Computed values

crystal  symmetry  method  DOS near E$_{F}$ (about ±0.4 eV) [states/eV per atom]
NiAs-type titanium monosulphide  -  WC  0.562
Nb$_{2}$W$_{3}$MoC$_{6}$  Pmm2  DFT (PBEsol)  0.453